DFT results

crystal & symmetry & case & functional & remark & magnetic moment per atom [μB per atom] \\
\hline
monoclinic CoRh$_3$Ni$_4$Cu$_6$ & Pm, #6 & - & PBEsol & - & 0.40 \\
triclinic FeN$_4$ & P-1, #2 & - & PBEsol+SOC & - & 0.02 \\
MnGa2O4 & C2/m & (010) surface, 6.0 Å film & PBEsol & not the ground state & 0.71 \\
cubic Mn$_4$Rh$_3$AuSb$_4$ & P-43m, #215 & - & LDA & - & 1.18 \\
tetragonal MnFe$_2$ZnN & P4/mmm, #123 & - & r²SCAN & - & 1.63 \\
tetragonal Nb$_5$Cr$_4$Fe & P4/mmm, #123 & (101) face, d$_{slab}$ = 12.0 Å & r²SCAN & - & 0.58 \\
TaMo$_2$C & - & (11-20) thin film, thickness: approx. 8 Å, indexing: ordered cell, substitution: Cr for outermost Mo & r²SCAN & doubtful: this method may have relaxed the cell to another structure than the given one & 0.60 \\
monoclinic Co$_2$Pd$_2$Ni$_5$ & C2/m, #12 & (100) face, d$_{slab}$ = 10.2 Å & PBEsol & - & 0.88 \\
monoclinic CsVSe$_2$ & C2/c, #15 & - & HSEsol & - & 0.50 \\
orthorhombic RhWO$_5$ & Pmma, #51 & - & HSE06 & - & 0.15 \\
tetragonal KNa$_2$CrO$_4$ & I-42m, #121 & (100) face, d$_{slab}$ = 14.4 Å & HSE06 & - & 0.12 \\
tetragonal PdNi$_4$ & I4/m, #87 & (110) face, d$_{slab}$ = 8.0 Å & PBEsol & - & 0.61 \\
rhombohedral CoAg$_2$Al$_2$ & R3m, #160 & - & PBEsol & - & 0.19 \\
monoclinic Ce$_2$Br$_5$ & P2$_1$/m, #11 & (001) face, d$_{slab}$ = 13.4 Å & MS1 & - & 0.43 \\
trigonal K$_2$AgVCl$_6$ & P-3m1, #164 & (10-10) face, d$_{slab}$ = 5.9 Å & PBEsol+SOC & - & 0.20 \\
rhombohedral Ni$_3$AgAl$_4$ & R3m, #160 & (11-20) face, d$_{slab}$ = 6.8 Å & PBEsol & - & 0.18 \\
tetragonal Zr$_5$RuCo$_4$ & P4/mmm, #123 & (110) face, d$_{slab}$ = 6.7 Å & HSE06 & - & 0.32 \\
rhombohedral LiCrSe$_2$ & R-3m, #166 & - & HSE06 & - & 0.75 \\
karelianite (V$_2$O$_3$) & - & (10-11) face, d$_{slab}$ = 6.0 Å & HISS & - & 0.80 \\
Fe2Co & P-3m1 & - & PBEsol & - & 2.27 \\
VMo & - & (001) thin film, parent-cubic {100} orientation, thickness of about 12 Å, with replacement of the outermost molybdenum by chromium & SOGGA & doubtful & 0.38 \\
cubic Rb$_3$CrH$_6$ & Fm-3m, #225 & (110) face, d$_{slab}$ = 12.3 Å & PBEsol & - & 0.30 \\
WMoVSe6 & Cm & - & r²SCAN & - & 0.11 \\
orthorhombic Fe$_7$Co & Fmmm, #69 & - & PBEsol & doubtful & 0.20 \\